First-principles data

Within transition-state theory on ωB97M(2)//PBE0-D3(BJ), the gas-phase reaction SiH3(NH2) → SiH2 + NH3 (remark: not checked against measurements) is found to have a log10 of the high-pressure-limit unimolecular rate constant k∞ in s⁻¹ at 200 °C of -21.0, a log10 of the high-pressure-limit unimolecular rate constant k∞ in s⁻¹ at 300 °C of -15.0 and a log10 of the high-pressure-limit unimolecular rate constant k∞ in s⁻¹ at 400 °C of -10.8.
Within HSE06 on r²SCAN geometries, a Zn atom (bonded to 4 O; 3.43 Å from the defect) at an O vacancy (charge 0; the missing O was bonded to 1 In, 1 Ga and 1 Zn; nearest metals In at 1.1 Å, Zn at 1.8 Å, Ga at 2.9 Å, Zn at 3.1 Å and Zn at 3.3 Å) in amorphous In-Ga-Zn oxide (In:Ga:Zn = 1:1:4) (remark: such values missed their lab check; a learned potential made the glass) is found to have a zinc-67 quadrupolar coupling C_Q of -13.1 MHz.
A surface Rh atom (bonded to 9 Rh, and to Cl of the adsorbate; level with the adsorbate-free surface's top heavy atom; one of 3 alike) beside the adsorbed product of the step AlCl3 → AlCl2* + Cl* on clean (111) surface of rhodium (coverage 1.01 per nm²) was studied in r²SCAN on r²SCAN+rVV10 geometries (remark: the product may have lower forms), where its Rh Bader charge (ground state) equals 0.07 e, its final-state Bader charge of Rh, including the core-hole charge equals -0.05 e and its range of initial-state Rh 3d5/2 core-level shifts among like atoms (max − min) equals 0.06 eV.
Within r2SCAN, an O atom (bonded to 2 In and 1 Ga; 3.81 Å from the defect) at an O vacancy holding two H (charge +2; as one H on metal and a hydroxyl; the missing O was bonded to 2 In, 1 Ga and 1 Zn; nearest metals Ga at 1.7 Å, Zn at 2.0 Å, In at 2.6 Å, In at 2.9 Å and Ga at 3.1 Å) in amorphous InGaZnO4 with a low mass density of 5.53 g cm⁻³ (remark: such values missed their lab check; a learned potential made the glass) is found to have a ¹⁷O QCC (C_Q) of 4.87 MHz and a quadrupolar asymmetry parameter ηQ of 0.54.
Within ωB97M-V//ωB97X-D3(BJ), the gas-phase dissociation Ga(CH2SiMe3)Cl2⁻ → GaCl2⁻ + CH2SiMe3 (remark: not checked against measurements) is found to have a 0 K dissociation energy of 1.43 eV.
The reaction O-Hf(NEt2)3* → O-Hf(NEt2)(NEtCHMe)* + HNEt2 (hydrogen transfer between ligands; following O-H* + Hf(NEt2)4 → O-Hf(NEt2)3* + HNEt2; the grafted Hf is bonded to one O and one OH of the surface) on hydroxylated α-cristobalite SiO2(101) with 4.9 single silanols per nm² (1.63 nm² cell) was studied in r²SCAN+rVV10 (remark: other bonds change too), where its difference in zero-point energy between the separated products and the reactant state (products minus reactant) equals 0.02 eV.
Within HISS, the point defect As_{O} in baddeleyite-type hafnium dioxide (on the O site with 3 Hf neighbours at a mean 2.08 Å, net spin 1 μB at charge +2 and 0 μB at charge +1, in a metastable form at charge +1) (remark: it has rearranged away from the named sites; one charge is never the lowest (negative U); this method missed its lab check) is found to have a (2+/+) double donor level above the valence band of 3.28 eV and a (2+/+) double donor level below the conduction band of 3.30 eV.
Within ωB97M-V//ωB97X-D3(BJ), the gas-phase ionizing electron–SnClI2 collision yielding Cl + SnI2⁺ + 2e with the ion in a rearranged structure (remark: not checked against measurements) is found to have a thermochemical onset at 0 K of 10.88 eV.
The reaction C2H5S* + H2 → C2H6S + H* at a full inhibitor layer of diethyl sulfide (bound by Et2S → C2H5S* + C2H5*; 2.6 per nm²) on bare molybdenum(110) (1.54 nm² cell) was studied in RPBE//r²SCAN+rVV10 (remark: r2SCAN+rVV10 missed its lab check on layers' densities and losses; the reference surface relaxed to a lower form), where its reaction energy before product desorption, relative to the separated reactants equals 0.69 eV, its energy of the separated products relative to the separated reactants equals 0.85 eV and its ΔE_des (gaseous product) equals 0.16 eV.
the gas-phase reaction Cu(nacnac)(N2) → Cu(nacnac) + N2 (nacnac: N,N'-dimethyl-2,4-pentanediiminato) was studied in PBE0-D3(BJ), where its r(Cu-N), leaving ligand, reactant geometry equals 1.807 Å, its total Mayer-Wiberg bond order to the leaving ligand equals 0.45, its inverse compliance constant of the breaking bond equals 182 N/m, its total Bader charge of the departing ligand in the reactant complex equals -0.18 e and its unrelaxed electronic dissociation energy equals 94 kJ mol⁻¹.
P on Ge's site in diamond-cubic Ge (Fd-3m) (charge +1) was studied in r2SCAN, where its P off-centering distance d_off equals 0.00 Å.
Within PBEsol, perovskite SrTiO3:Ca (4 Ca_Sr per 8 f.u.) (one quasi-random cell, (001) film at +1% biaxial strain, space group Pm, pseudocubic axes a ≤ b, single domain at 0 K and fixed strain) (remark: the same calculation in r2SCAN+rVV10 missed its lab check; the perovskite cell's tilts and polarity may come from its cation order; for one orientation of the dopants; the cell is polar, so this may be a frozen ferroelectric's response; omits the quantum motion that keeps real SrTiO3 non-polar) is found to have a large-signal εr (E ⊥ film plane, ±1 MV/cm) of 93.9, an out-of-plane ΔP at 1 MV/cm of 8.23 μC/cm² and an out-of-plane energy storage density at 1 MV/cm of 4.09 J/cm³.
gaseous AsClBr2 (name: dibromochloroarsine) was studied in r²SCAN-D4//ωB97X-D3(BJ) (remark: not checked against measurements), where its adiabatic ionization potential equals 9.77 eV, its VEA equals 0.62 eV, its adiabatic electron affinity Eea equals 2.07 eV and its anion vertical electron detachment energy (VEDE) equals 3.69 eV.
Ru(cyclo[CH2CHCHCHCHCH]) adspecies on the (0001) surface of ruthenium was studied in r²SCAN+rVV10//rev-vdW-DF2 (remark: the same calculation in rev-vdW-DF2 missed its lab check), where its formation energy relative to Ru(s), CH4(g) and H2(g) equals 6.30 eV.
1,3-dimethylimidazol-2-ylidene adsorbed on 4H-SiC(0001), with one OH on each top Si atom (coverage 1.02 per nm², intact) was studied in HSE06-D3//r²SCAN+rVV10 (remark: not checked against measurements; an idealized termination; at best metastable, as a reacted form is lower in r2SCAN+rVV10), where its adsorption energy, negative when adsorption is favourable equals -0.73 eV.
L12 Al3Sc (Pm-3m) (r2SCAN structure) was studied in r2SCAN, where its ρ₀λ figure of merit in the constant-mean-free-path approximation equals 13.2 ×10⁻¹⁶ Ω m².